{"formula": "Ga vacancy near the interface of amorphous SiO2 on amorphous InGaZnO4", "case": "2.6 Å into the a-InGaZnO4 from interface 1", "xc": "TASK", "remark": "one site in one model; the glass itself may hold the carrier; the defect moves or rebonds away from this site; includes a wider rearrangement of the stack; the same calculation in HSE06 missed its lab check", "(+2/-1) charge transition level above the a-InGaZnO4 VBM [eV]": 0.18}